Calculated properties

Task: estimate the r²SCAN+U result for Li$_{6}$NiFe(CO$_{3}$)$_{2}$(PO$_{4}$)$_{2}$ in Pm.
Answer: cell volume per atom 10.0 Å^3/atom

Task: estimate the r2SCAN meta-GGA result for Ba$_{4}$YZn$_{5}$ in P4/mmm.
Answer: ε$_{1}$ at 633 nm -4.7 and absorptive part ε$_{2}$ of the complex permittivity for 633 nm light 12

Task: estimate the r²SCAN+rVV10 shifted to the HSE06 gap result for Ag$_{5}$BiTe$_{4}$ in Pmmn.
Answer: index of refraction along a at a wavelength of 589 nm 5.11, n$_{b}$(589 nm) 4.96 and refractive index at 589 nm for light polarized along c 4.45

Task: estimate the r²SCAN+U+rVV10 result for KTl$_{2}$VCl$_{6}$ in R$\bar{3}$.
Answer: fully spin-polarised energy range at the top of the valence band 0.63 eV and spin splitting between the conduction band edges 1.22 eV